First-principles data

When orthorhombic WMo₂Ge₆ [Fmmm] is calculated with r2SCAN, the lattice constant a is 4.697 Å, the lattice constant b is 8.187 Å, the lattice constant c is 14.09 Å, the density is 9.947 g/cm³, the mean distance to the nearest neighbour is 2.665 Å and the shortest distance between two atoms is 2.651 Å.
We ran r2SCAN on a P(O) center (site 4 of 4) in tetragonal Ba₂V₅O₉ [P4/mmm] (site fraction 1/18) and found that its lattice constant a is 3.981 Å, its lattice constant c is 11.86 Å, its mean distance from the doped site to its 3 nearest neighbours is 2.168 Å and its change in volume per atom is 4.283 %.
When Hf substituting for Ti in Ti4Cu3O12 [Im-3] (1 in 8) is calculated with r2SCAN, the lattice constant a is 7.356 Å, the mean distance from the doped site to its 6 nearest neighbours is 2.062 Å and the change in volume per atom is 1.868 %.
We ran r2SCAN on a Zn(Mn) center in cubic V₂MoMn [Fm3̄m] (site fraction 1/8) and found that its lattice constant a is 5.936 Å, its mean distance from the doped site to its 8 nearest neighbours is 2.643 Å and its change in volume per atom is 0.826 %.
We ran r2SCAN on orthorhombic ordered Ta₀.₅Nb₀.₅N [Imm2] and found that its lattice constant a is 2.903 Å, its lattice constant b is 2.907 Å and its lattice constant c is 10.28 Å.
We ran r2SCAN on a Ba(La) center in monoclinic LaSbP₂ [Cm] (16.7% Ba doping) and found that its lattice constant a is 11.53 Å, its lattice constant b is 3.975 Å, its lattice constant c is 4.442 Å, its mean distance from the doped site to its 9 nearest neighbours is 3.292 Å and its change in volume per atom is 2.672 %.
When a S(O) center (6-fold site) in cubic Ca₆SnO₈ [Fm3̄m] (site fraction 1/16) is calculated with r2SCAN, the lattice constant a is 9.702 Å, the mean distance from the doped site to its 6 nearest neighbours is 2.566 Å and the change in volume per atom is 4.877 %.
We ran r2SCAN on a Li(Ni) center in hexagonal La₃NiAlS₇ [P6₃] (site fraction 1/4) (remark: not the ground state) and found that its lattice constant a is 10.16 Å, its lattice constant c is 6.100 Å, its mean distance from the doped site to its 6 nearest neighbours is 2.611 Å and its change in volume per atom is -0.273 %.
We ran PBEsol on an As(Bi) center in orthorhombic Hf₂Ni₂GaBi [Fdd2] (site fraction 1/4) and found that its lattice constant a is 8.415 Å, its lattice constant b is 8.425 Å, its lattice constant c is 11.88 Å, its mean distance from the doped site to its 4 nearest neighbours is 2.517 Å and its change in volume per atom is -2.420 %.
We ran r2SCAN on Rb3Mn2Br7 [I4/mmm] (remark: not the ground state) and found that its lattice constant a is 5.356 Å and its lattice constant c is 27.54 Å.
We ran PBEsol on orthorhombic MnFe₃B₄ [Pmm2] and found that its lattice constant a is 2.865 Å, its lattice constant b is 2.938 Å and its lattice constant c is 7.428 Å.
When Ru-site vanadium in cubic Sr₂TiRuO₆ [Fm3̄m] (site fraction 1/4) is calculated with r2SCAN, the lattice constant a is 7.807 Å, the mean distance from the doped site to its 6 nearest neighbours is 1.899 Å and the change in volume per atom is -0.921 %.
We ran PBEsol on a Te(Sb) center in tetragonal MgAuSb [I4̄m2] (doped at 1 in 8, biaxially strained by -2% in the (001) plane) and found that its lattice constant a is 4.470 Å, its lattice constant c is 6.692 Å, its mean distance from the doped site to its 4 nearest neighbours is 2.873 Å and its change in volume per atom is 1.087 %.
We ran r2SCAN on Sc6SiSe3S2 [C2/m] and found that its lattice constant a is 6.567 Å, its lattice constant b is 11.37 Å, its lattice constant c is 6.657 Å, its density is 4.236 g/cm³, its mean distance to the nearest neighbour is 2.641 Å and its β of the conventional cell is 109.2 °.
When Pb substituting for Bi in MgIn8Bi6 [R-3] (1 in 12) is calculated with r2SCAN, the lattice constant a is 8.540 Å, the lattice constant c is 22.84 Å, the mean distance from the doped site to its 7 nearest neighbours is 3.175 Å and the change in volume per atom is -0.679 %.
We ran r2SCAN on a B(Si) center (site 4 of 4) in triclinic PtSi₄P₄ [P1] (site fraction 1/16) and found that its lattice constant a is 5.067 Å, its lattice constant b is 5.909 Å, its lattice constant c is 6.080 Å, its mean distance from the doped site to its 4 nearest neighbours is 2.085 Å and its change in volume per atom is -2.351 %.
When orthorhombic ordered Mg₀.₂Zn₀.₈O [Immm] is calculated with HSE06, the lattice constant a is 3.015 Å, the lattice constant b is 4.258 Å and the lattice constant c is 15.06 Å.
When an In(Al) center (site 2 of 2) in rhombohedral GaAl₆P₇ [R3] (site fraction 1/12) is calculated with r2SCAN, the lattice constant a is 10.29 Å, the lattice constant c is 9.524 Å, the mean distance from the doped site to its 4 nearest neighbours is 2.522 Å and the change in volume per atom is 1.589 %.
When a K(Cs) center in tetragonal Cs₂SrF₄ [I4/mmm] (site fraction 1/10) is calculated with HSE06, the lattice constant a is 4.768 Å, the lattice constant c is 14.88 Å, the mean distance from the doped site to its nearest neighbour is 2.692 Å and the change in volume per atom is -0.885 %.
We ran r2SCAN on Cd substituting for Ta (4-fold site) in Ta5Si3 [Fmmm] (1 in 20) and found that its lattice constant a is 9.236 Å, its lattice constant b is 9.237 Å, its lattice constant c is 11.88 Å, its mean distance from the doped site to its 4 nearest neighbours is 2.570 Å and its change in volume per atom is 0.342 %.
When monoclinic Ag₂GaAl₆ [C2/m] is calculated with r2SCAN, the lattice constant a is 9.320 Å, the lattice constant b is 8.622 Å and the lattice constant c is 4.079 Å.
We ran r2SCAN on Mg substituting for Ag in AgGaPtO4 [Imma] (1 in 4) and found that its lattice constant a is 5.985 Å, its lattice constant b is 6.398 Å, its lattice constant c is 8.694 Å, its mean distance from the doped site to its 4 nearest neighbours is 2.049 Å and its change in volume per atom is -1.629 %.
We ran r2SCAN on a Ni(Pt) center in tetragonal RhPtAg [P4/nmm] (25% Ni doping) and found that its lattice constant a is 2.737 Å, its lattice constant c is 11.98 Å, its mean distance from the doped site to its 12 nearest neighbours is 2.740 Å and its change in volume per atom is -2.274 %.
We ran r2SCAN on a Sb(Mn) center in rhombohedral MnIn₂GeO₆ [R3] (site fraction 1/4) and found that its lattice constant a is 5.353 Å, its lattice constant c is 14.39 Å, its mean distance from the doped site to its 3 nearest neighbours is 2.069 Å and its change in volume per atom is 3.805 %.